{"formula": "LuScPBi", "sg": "P2/m", "case": "SL with (m, n) = (1, 1)", "xc": "PBEsol", "mean nearest-neighbour (NN) distance of lutetium for a coordination number of 6 [angstrom]": 2.855, "mean nearest-neighbour (NN) distance of scandium for a coordination number of 6 [angstrom]": 2.856}